First-principles data

PBE run on H in a dilute Ir–Ti alloy (100 ppm Ti) at 530 °C finished: migration energy barrier = 0.453 eV, trap-site binding energy = 0.143 eV
r²SCAN+rVV10 run on alpha-aluminium oxide (R3̄c) finished: total magnetic moment per atom = 0.00 μ_B/atom
PBE plus HSE06's difference at one k-point, with HSE06 band edges run on Te center in a 2-µm-thick Si layer of dopant density 8·10¹⁵ cm⁻³ finished: E − E_VBM of the first defect level = 0.643 eV, depth of the last level below the conduction band edge = 0.210 eV
r2SCAN run on praseodymium pentaphosphide (PrP₅) (P2₁/m) finished: cell volume per atom = 21.9 Å^3/atom
r2SCAN run on BiCuBa(101̄2) slab (P6₃/mmc) finished: workfunction = 3.10 eV
r2SCAN run on Th₂N₂S (P3̄m1) finished: enthalpy of formation = -2.27 eV atom⁻¹
r²SCAN+rVV10 run on Nb₃BS (Cmcm) finished: enthalpy of formation = -0.78 eV atom⁻¹
r2SCAN run on RhVAs (P6̄2m) finished: calculated VBM–CBM gap = 0.00 eV
PBEsol run on 5 um 3C-BP with 2E15/cm3 doping finished: formation enthalpy from the binaries = 0.0 meV/atom
r²SCAN+rVV10 run on Cd₂Br₃ (P3̄m1) finished: enthalpy of formation = -0.74 eV atom⁻¹
r²SCAN run on MoS₂:Nb ([Nb] = 10^20.51 cm⁻³, growth temperature 1100 °C, anion share 0.8) finished: log₁₀ of the hole density in cm⁻³ = 20.51, acceptor energy level = 0.0980 eV, supersaturation of the dopant = -0.274 eV
r²SCAN+rVV10 run on MnBrCl (P2/m) finished: enthalpy of formation = -1.44 eV atom⁻¹
HSE06 run on Pr₄O₄S₃ (Amm2) finished: mass density = 5.62 g cm⁻³, formation energy ΔE_cp relative to the most competing phases = 19 meV/atom
r²SCAN+rVV10 run on InRuSc₂ (P4/mmm) finished: total magnetic moment per atom = 0.00 μ_B/atom
r2SCAN run on AlZrNi₂ (P6₃/mmc), non-spin-polarized finished: enthalpy of formation = -0.61 eV atom⁻¹
r²SCAN+rVV10 run on cubic potassium hexachlorostannate(IV), (331) face finished: surface energy per unit area = 0.18 J m⁻²
r2SCAN run on InZnCu₃Sc (R3m) finished: total magnetic moment per atom = 0.00 μ_B/atom
optB86b-vdW run on CdCs (R3̄m) finished: enthalpy of formation = -0.06 eV atom⁻¹
vdW-DF3-opt2 run on Cs3I2 (R-3m) finished: total magnetic moment per atom = 0.00 μ_B/atom
r2SCAN run on Sn₆Ni₆Ta₅ (Cm) finished: formation energy ΔE_cp relative to the most competing phases = 11 meV/atom, Fermi-level density of states = 0.29 per eV per atom
HSE (33% exact exchange) defect energies in mass action run on SnSe, doped with 10^20.3 cm⁻³ Na, grown at 700 °C with anion share 1 (remark: in holes, at the solubility limit) finished: common logarithm of the doping limit per cubic centimetre = 20.13
r²SCAN+rVV10 run on Cd₂HgCl₆(0001) slab (R3̄m) finished: surface energy per unit area = 0.10 J m⁻²
r²SCAN+rVV10 run on scheelite-type calcium molybdate (I4₁/a) finished: E_ST(h⁺) = 0.40 eV, hole polaron level above the VBM = 1.29 eV
HSE06, with the vacuum from r²SCAN+rVV10 run on ordered HgIn₀.₇₅Ga₁.₂₅S₄(110) slab (I4̄) finished: HSE06 ionization potential = 7.45 eV, HSE06 electron affinity = 5.01 eV